First-principles data

Ga1 N1, point defect Pt_Ga, q = -1, 2 unpaired spins by DFT (r2SCAN) => nearest-neighbor Pt–N distance 2.07 Å, spring constant for stretching between platinum and the closest nitrogen atom 7.4 eV/Å², Pt–N distance (2nd to 4th nearest N atoms) 2.20 Å, bond-stretching force constant between platinum and each of its 2nd to 4th closest nitrogen atoms 5.2 eV/Å²